* Ti at the (11-21)[1-100] symmetric tilt grain boundary of hcp Ru, substitutional at a Ru site 1.9 Å from the GB plane, one solute per 0.84 nm²: r2SCAN meta-GGA (remark: this method missed its lab check) segregation energy from a substitutional site in bulk Ru (negative if bound) -0.25 eV